First-principles data

With r2SCAN meta-GGA, we obtain for Cu6AgSn (P-6m2) a bare intraband plasma frequency ħω_p of 6.48 eV, a minimum unscreened ħω_p over polarizations of 5.80 eV, a first (lowest) plasmon energy of 11.69 eV, a localized surface plasmon resonance quality factor −ε1/ε2 at 633 nm of 1.8, a solar absorptance of an opaque sample of 24 % and a fraction of daylight transmitted by a 10-nm-thick film of 35 %.

With r2SCAN meta-GGA, we obtain for MoPt (Amm2) a bare intraband plasma frequency ħω_p of 3.57 eV, a minimum unscreened ħω_p over polarizations of 3.43 eV, a first (lowest) plasmon energy of 12.55 eV, a solar absorptance of an opaque sample of 35 %, a fraction of daylight transmitted by a 10-nm-thick film of 10 % and a hyperbolic spectral bandwidth Δ(ħω) of 0.00 eV.

With r2SCAN meta-GGA, we obtain for Cu5Sn (Cmmm) a bare intraband plasma frequency ħω_p of 8.10 eV, a minimum unscreened ħω_p over polarizations of 7.96 eV, a first (lowest) plasmon energy of 13.65 eV, a localized surface plasmon resonance quality factor −ε1/ε2 at 633 nm of 1.5, a solar absorptance of an opaque sample of 23 % and a fraction of daylight transmitted by a 10-nm-thick film of 40 %.

Calculations on Sr₁₀Al₄Si₆O (Immm) with r2SCAN meta-GGA yield a bare intraband plasma frequency ħω_p of 1.28 eV, a minimum unscreened ħω_p over polarizations of 0.22 eV, a first (lowest) plasmon energy of 11.96 eV, a solar absorptance of an opaque sample of 62 %, a fraction of daylight transmitted by a 10-nm-thick film of 33 % and a hyperbolic spectral bandwidth Δ(ħω) of 0.25 eV.

With r2SCAN meta-GGA, we obtain for La₂Cu₃GaGe₄ (P4̄m2) a bare intraband plasma frequency ħω_p of 3.19 eV, a minimum unscreened ħω_p over polarizations of 1.65 eV, a first (lowest) plasmon energy of 14.49 eV, a solar absorptance of an opaque sample of 41 %, a fraction of daylight transmitted by a 10-nm-thick film of 20 % and a hyperbolic spectral bandwidth Δ(ħω) of 0.00 eV.

With r2SCAN meta-GGA, we obtain for CuZn4 (Cm) a bare intraband plasma frequency ħω_p of 7.59 eV, a minimum unscreened ħω_p over polarizations of 6.64 eV, a first (lowest) plasmon energy of 12.52 eV, a localized surface plasmon resonance quality factor −ε1/ε2 at 633 nm of 0.87, a solar absorptance of an opaque sample of 26 % and a fraction of daylight transmitted by a 10-nm-thick film of 23 %.

With r2SCAN meta-GGA, we obtain for Ca₂IrPdSn₄ (Amm2) a bare intraband plasma frequency ħω_p of 4.25 eV, a minimum unscreened ħω_p over polarizations of 3.82 eV, a first (lowest) plasmon energy of 13.50 eV, a solar absorptance of an opaque sample of 45 %, a fraction of daylight transmitted by a 10-nm-thick film of 30 % and a hyperbolic spectral bandwidth Δ(ħω) of 0.00 eV.

With r2SCAN meta-GGA, we obtain for Ag6AlF8 (P-3m1) a bare intraband plasma frequency ħω_p of 2.35 eV, a minimum unscreened ħω_p over polarizations of 1.54 eV, a first (lowest) plasmon energy of 1.45 eV, an interband transition threshold of 2.76 eV, a transparency window width above the plasmon energy of 1.30 eV and a solar absorptance of an opaque sample of 75 %.

Calculations on PdPtAu₂ (R3m) with r2SCAN meta-GGA yield a bare intraband plasma frequency ħω_p of 6.22 eV, a minimum unscreened ħω_p over polarizations of 5.37 eV, a first (lowest) plasmon energy of 22.37 eV, a localized surface plasmon resonance quality factor −ε1/ε2 at 633 nm of 0.53, a solar absorptance of an opaque sample of 31 % and a fraction of daylight transmitted by a 10-nm-thick film of 24 %.

With r²SCAN+rVV10, we obtain for TaWSe₄ (P6̄m2) a bare intraband plasma frequency ħω_p of 1.73 eV, a minimum unscreened ħω_p over polarizations of 0.62 eV, a first (lowest) plasmon energy of 21.56 eV, an interband transition threshold of 1.10 eV, a solar absorptance of an opaque sample of 67 % and a fraction of daylight transmitted by a 10-nm-thick film of 51 %.

Calculations on LaHfTaIr₂ (I4̄m2) with r2SCAN meta-GGA yield a bare intraband plasma frequency ħω_p of 4.06 eV, a minimum unscreened ħω_p over polarizations of 3.03 eV, a first (lowest) plasmon energy of 13.99 eV, a solar absorptance of an opaque sample of 47 %, a fraction of daylight transmitted by a 10-nm-thick film of 24 % and a hyperbolic spectral bandwidth Δ(ħω) of 0.00 eV.

Calculations on Hf₂RhIrGe₂ (Pmc2₁) with r2SCAN meta-GGA yield a bare intraband plasma frequency ħω_p of 2.91 eV, a minimum unscreened ħω_p over polarizations of 2.59 eV, a first (lowest) plasmon energy of 21.21 eV, a solar absorptance of an opaque sample of 50 %, a fraction of daylight transmitted by a 10-nm-thick film of 24 % and a hyperbolic spectral bandwidth Δ(ħω) of 0.00 eV.

With r2SCAN meta-GGA, we obtain for Sc₆PdP₂Se₃ (C2/m) a bare intraband plasma frequency ħω_p of 2.67 eV, a minimum unscreened ħω_p over polarizations of 2.19 eV, a first (lowest) plasmon energy of 16.89 eV, a solar absorptance of an opaque sample of 56 %, a fraction of daylight transmitted by a 10-nm-thick film of 52 % and a hyperbolic spectral bandwidth Δ(ħω) of 0.00 eV.

Calculations on ScHf₂Zr₄Ti (P4/mmm) with r2SCAN meta-GGA yield a bare intraband plasma frequency ħω_p of 4.27 eV, a minimum unscreened ħω_p over polarizations of 4.16 eV, a first (lowest) plasmon energy of 8.04 eV, a localized surface plasmon resonance quality factor −ε1/ε2 at 633 nm of 0.36, a solar absorptance of an opaque sample of 37 % and a fraction of daylight transmitted by a 10-nm-thick film of 28 %.

With r2SCAN meta-GGA, we obtain for La3Ni2In4 (C2/m) a bare intraband plasma frequency ħω_p of 2.38 eV, a minimum unscreened ħω_p over polarizations of 1.63 eV, a first (lowest) plasmon energy of 12.01 eV, a solar absorptance of an opaque sample of 44 %, a fraction of daylight transmitted by a 10-nm-thick film of 21 % and a hyperbolic spectral bandwidth Δ(ħω) of 0.00 eV.

Calculations on YbNiGa₄ (Cmcm) with r2SCAN meta-GGA yield a bare intraband plasma frequency ħω_p of 4.37 eV, a minimum unscreened ħω_p over polarizations of 3.10 eV, a first (lowest) plasmon energy of 14.27 eV, a localized surface plasmon resonance quality factor −ε1/ε2 at 633 nm of 0.23, a solar absorptance of an opaque sample of 34 % and a fraction of daylight transmitted by a 10-nm-thick film of 17 %.